DFT results

With OFR2, we obtain for Nb2GeSe2 (R-3m, rhombohedral) (uniaxially strained by -3.6% along [1-100], zero transverse strain) (remark: doubtful: the average over energy may be far from the value at the Fermi level itself, and can even change the other way) a density of states within about 0.2 eV of the Fermi energy of 0.595 states/eV per atom.

With HSE06, we obtain for TaWRuNi5 intermetallic (Amm2, orthorhombic) a density of states within about 0.2 eV of the Fermi energy of 0.330 states/eV per atom.

Calculations on A15 V3Pd (Pm-3n) (+3.38% shear strain between [001] and [110]) with PBEsol yield a density of states within about 0.2 eV of the Fermi energy of 1.584 states/eV per atom, a total energy per atom referenced to zero strain of 3.039 meV atom⁻¹ and a shear stress of 2.243 GPa.

Calculations on ordered Ta0.5Nb0.5As (Cm, monoclinic) with revTPSS yield a density of states within about 0.2 eV of the Fermi energy of 0.522 states/eV per atom.

With PBEsol, we obtain for CaAuZn2Ga intermetallic (I4mm, tetragonal) (same cell size and shape as SrAuZn2Ga) a density of states within about 0.2 eV of the Fermi energy of 0.476 states/eV per atom.

With PBEsol, we obtain for zirconium aluminum chromium oxide (Zr6AlCrO2) (Amm2, orthorhombic) (at 2 GPa) a density of states within about 0.2 eV of the Fermi energy of 0.727 states/eV per atom.

Calculations on vanadium boride (V3B4) (Immm, orthorhombic) (+3% shear, axes [001] and [010]) with AM05 yield a density of states within about 0.2 eV of the Fermi energy of 0.410 states/eV per atom.

Calculations on YMnNi4 intermetallic (F-43m, cubic) with r2SCAN yield a density of states within about 0.2 eV of the Fermi energy of 0.704 states/eV per atom, a spin polarization near the Fermi level of -66.10 % and a largest local spin magnetic moment μ_spin of 4.085 Bohr magnetons.

Calculations on LaPtPdIn2 intermetallic (P4/nmm, tetragonal) (+1.5% shear, axes [110] and [001]) with OFR2 (remark: doubtful) yield a density of states within about 0.2 eV of the Fermi energy of 0.678 states/eV per atom.

Calculations on Ta4IrZn3 intermetallic (Pmmm, orthorhombic) (same cell size and shape as Hf4IrZn3) with LDA yield a density of states within about 0.2 eV of the Fermi energy of 1.022 states/eV per atom.

With optB86b-vdW, we obtain for Al2SiSe (R-3m, rhombohedral) a density of states within about 0.2 eV of the Fermi energy of 0.320 states/eV per atom and a Fermi velocity averaged over the Fermi surface of 8.512 10⁵ m/s.

With LDA, we obtain for Ti5Al intermetallic (Cmmm, orthorhombic) (+1.6% biaxial strain parallel to (001)) (remark: doubtful: the average over energy may be far from the value at the Fermi level itself, and can even change the other way) a density of states within about 0.2 eV of the Fermi energy of 1.343 states/eV per atom.

Calculations on HfPd2In (P4/mmm) (+0.8% biaxial strain in the (001) plane) with r2SCAN yield a density of states within about 0.2 eV of the Fermi energy of 0.478 states/eV per atom, a Fermi velocity averaged over the Fermi surface of 4.224 10⁵ m/s, a total energy per atom referenced to zero strain of 1.446 meV atom⁻¹ and an average in-plane stress (σ_xx + σ_yy)/2 (tensile > 0) of 1.579 GPa.

Calculations on rutile-type tantalum dioxide ((110) biaxial strain, ε_∥ = -3.6%, ε_⊥ = 0) with LDA yield a density of states within about 0.2 eV of the Fermi energy of 0.336 states/eV per atom.

With BEEF-vdW, we obtain for calcium copper germanide (Ca2CuGe2) (C2/m, monoclinic) a density of states within about 0.2 eV of the Fermi energy of 0.327 states/eV per atom.

With r2SCAN, we obtain for nickel tin antimonide (Ni4SnSb) (P4mm, tetragonal) (+1.5% shear, axes [001] and [110]) a density of states within about 0.2 eV of the Fermi energy of 0.661 states/eV per atom, a total energy per atom referenced to zero strain of 0.447 meV atom⁻¹ and a shear stress of 0.654 GPa.

Calculations on W4CuAgGa2 intermetallic (Pm, monoclinic) (+1.5% biaxial strain parallel to (001)) with optPBE-vdW yield a density of states within about 0.2 eV of the Fermi energy of 0.445 states/eV per atom.

With PBEsol, we obtain for cobalt nickel silicide (CoNi2Si2) (I4/mmm, tetragonal) (same cell size and shape as WNi2Si2) a density of states within about 0.2 eV of the Fermi energy of 0.746 states/eV per atom, a spin polarization near the Fermi level of -6.71 % and a largest local spin magnetic moment μ_spin of 0.809 Bohr magnetons.

Calculations on Ta8Ru intermetallic (I4/mmm, tetragonal) (+1.5% biaxial strain parallel to (100)) with r2SCAN yield a density of states within about 0.2 eV of the Fermi energy of 0.932 states/eV per atom, a total energy per atom referenced to zero strain of 7.240 meV atom⁻¹ and an average in-plane stress (σ_xx + σ_yy)/2 (tensile > 0) of 4.223 GPa.

Calculations on FeRh4AuGa2 intermetallic (P4/mmm, tetragonal) with LDA yield a density of states within about 0.2 eV of the Fermi energy of 0.698 states/eV per atom, a spin polarization near the Fermi level of -24.79 % and a largest local spin magnetic moment μ_spin of 3.113 Bohr magnetons.

Calculations on Fe2AgMg3 intermetallic (P4/mmm, tetragonal) with HSE06 yield a density of states within about 0.2 eV of the Fermi energy of 0.356 states/eV per atom, a spin polarization near the Fermi level of -30.30 % and a largest local spin magnetic moment μ_spin of 3.287 Bohr magnetons.

With PBEsol, we obtain for Co2Fe3Sn3 intermetallic (Pmmm, orthorhombic) a density of states within about 0.2 eV of the Fermi energy of 0.740 states/eV per atom, a spin polarization near the Fermi level of -12.78 % and a largest local spin magnetic moment μ_spin of 2.721 Bohr magnetons.

Calculations on Pt2Cu4Al intermetallic (R3m, rhombohedral) with PBEsol yield a density of states within about 0.2 eV of the Fermi energy of 0.390 states/eV per atom.

With N12, we obtain for Co5Pd2 (C2/m) (on the lattice of Co5Ni2) a density of states within about 0.2 eV of the Fermi energy of 0.930 states/eV per atom, a spin polarization near the Fermi level of -66.37 % and a largest local spin magnetic moment μ_spin of 1.566 Bohr magnetons.